Formula  Theory  Remark  Result  experimental value
cubic SrTiO3 (100) covered by tetragonal Ba2PbO4 (001)  r2SCAN+rVV10  -  work of separation 1.25 J/m²; shortest distance across 1.81 Å; interface dipole -2.80 eV  -
cubic NaBr (110) covered by monoclinic Cu2SiS3 (010), fit 2  r2SCAN+rVV10  -  work of separation 0.331 J/m²; shortest distance across 2.37 Å; interface dipole 1.08 eV  -
tetragonal Ba3In2O6 (001) covered by cubic CsF (100)  r2SCAN+rVV10  -  work of separation 0.822 J/m²; shortest distance across 2.72 Å; interface dipole -0.979 eV  -
R-3m Sb(0001) on P21/c Bi2O3(010)  r2SCAN+rVV10  this method failed a lab check: work of separation  work of separation 0.313 J/m²  -
Re(0001) on TiN(110) (rock salt structure)  r2SCAN+rVV10  -  work of separation 4.03 J/m²; work of adhesion (at most twice the metal's surface energy) 4.03 J/m²; contact angle 75.2 degrees; spacing 2.03 Å  -
monoclinic Ba2Bi2O5 (100) covered by trigonal SnS2 (0001)  r2SCAN+rVV10  -  work of separation 0.294 J/m²; shortest distance across 3.04 Å; interface dipole 0.653 eV  -
SnSe (010) (Cmcm) covered by α-Ta (110)  r2SCAN+rVV10  this method failed a lab check: work of separation  work of separation 2.60 J/m²  -
cubic CaF2 (110) covered by hexagonal LiO (11-20)  r2SCAN+rVV10  -  work of separation 1.05 J/m²; shortest distance across 1.83 Å; interface dipole 0.199 eV  -
rhombohedral Ti8C5 (01-12) covered by cubic NbN (100)  r2SCAN+rVV10  -  work of separation 4.36 J/m²; shortest distance across 2.05 Å; contact potential -0.839 eV  -
rhombohedral Al2O3 (0001) covered by orthorhombic PtF4 (100)  r2SCAN+rVV10  -  work of separation 0.996 J/m²; shortest distance across 1.81 Å; interface dipole 3.16 eV  -
cubic Y3Al5O12 (100) covered by cubic SrS (100)  r2SCAN+rVV10  -  work of separation 0.908 J/m²; shortest distance across 2.25 Å; interface dipole -0.361 eV  -
orthorhombic Pb3O4 (110) covered by hexagonal CaIn2P2 (0001)  r2SCAN+rVV10  -  work of separation 1.07 J/m²; shortest distance across 2.07 Å; interface dipole 0.349 eV  -
kesterite Cu2ZnSnS4 (001) covered by cubic AlP (100), fit 2  r2SCAN+rVV10  -  work of separation 2.71 J/m²; shortest distance across 2.25 Å; interface dipole 1.21 eV  -
monoclinic ScAl3N4 (010) [wurtzite (11-20)] covered by cubic MgAl2O4 (111)  r2SCAN+rVV10  -  work of separation 2.53 J/m²; shortest distance across 1.76 Å; interface dipole -1.59 eV  -
rhombohedral La4Ti3O12 (0001) covered by B2 PrMg (100), fit 4  r2SCAN+rVV10  this method failed a lab check: work of separation  work of separation 1.66 J/m²  -
hexagonal Ru (0001) covered by MAX-phase Ti2AlN (0001)  r2SCAN+rVV10  -  work of separation 5.80 J/m²; shortest distance across 2.40 Å; contact potential -0.235 eV  -
cubic AlAs (100) covered by B1 NaI (100)  r2SCAN+rVV10  -  work of separation 0.315 J/m²; shortest distance across 2.69 Å; interface dipole -0.475 eV  -
orthorhombic GeSe (100) covered by monoclinic TaAs2 (100)  r2SCAN+rVV10  this method failed a lab check: work of separation  work of separation 0.726 J/m²  -
cubic TiC (100) covered by tetragonal Ti2N (110)  r2SCAN+rVV10  -  work of separation 3.66 J/m²; shortest distance across 2.00 Å; contact potential -1.27 eV  -
Au(111) on SiO2(110) (rutile structure)  r2SCAN+rVV10  this method failed a lab check: a work of adhesion's change between two substrates  work of separation 0.600 J/m²; work of adhesion (at most twice the metal's surface energy) 0.599 J/m²; contact angle 121 degrees  Au on SiO2: work of adhesion 0.227 J/m² (1353 K, liquid metal, in high vacuum, sessile drop)
rhombohedral Al2O3 (0001) covered by hexagonal CrSb (0001)  r2SCAN+rVV10  this method failed a lab check: work of separation  work of separation 1.53 J/m²  -
tetragonal Th2N2Te (101) covered by orthorhombic Sr2PdO3 (001), fit 2  r2SCAN+rVV10  -  work of separation 1.08 J/m²; shortest distance across 2.38 Å; interface dipole -0.806 eV  -
Pnna BiNbO4(010) on F-43m BeSe(110)  r2SCAN+rVV10  -  work of separation 0.294 J/m²; shortest distance across 3.25 Å; interface dipole -0.546 eV  -
orthorhombic CaZrO3 (001) covered by tetragonal InGaP2 (100) [zincblende (110)]  r2SCAN+rVV10  -  work of separation 1.35 J/m²; shortest distance across 1.90 Å; interface dipole 1.68 eV  -
scheelite-type ZrGeO4 (103) covered by trigonal CaCd2Sb2 (10-11)  r2SCAN+rVV10  -  work of separation 1.67 J/m²; shortest distance across 2.18 Å; interface dipole -1.79 eV  -
Pbam Ti9Se2(010) on Pnma BaBr2(100)  r2SCAN+rVV10  this method failed a lab check: work of separation  work of separation 0.681 J/m²  -
orthorhombic Sn2S3 (001) covered by face-centered cubic Ag (100)  r2SCAN+rVV10  this method failed a lab check: work of separation  work of separation 0.683 J/m²  -
tetragonal CuGaSe2 (101) covered by tetragonal Sr2TiO4 (110)  r2SCAN+rVV10  -  work of separation 1.12 J/m²; shortest distance across 1.87 Å; interface dipole -1.86 eV  -
monoclinic TaON (100) covered by cubic Xe (111)  r2SCAN+rVV10  -  work of separation 0.208 J/m²; shortest distance across 3.37 Å; interface dipole -0.364 eV  -
fcc Pt (111) covered by rhombohedral Pt3Te4 (0001), fit 3  r2SCAN+rVV10  -  work of separation 2.08 J/m²; shortest distance across 2.51 Å; contact potential -1.01 eV  -
Im-3m V(110) on Fm-3m LaP(100), fit 2  r2SCAN+rVV10  this method failed a lab check: work of separation  work of separation 2.83 J/m²  -
cubic CoCr2O4 (111) covered by monoclinic ScAl3N4 (010) [wurtzite (11-20)]  r2SCAN+rVV10  -  work of separation 2.20 J/m²; shortest distance across 1.81 Å; interface dipole -0.967 eV  -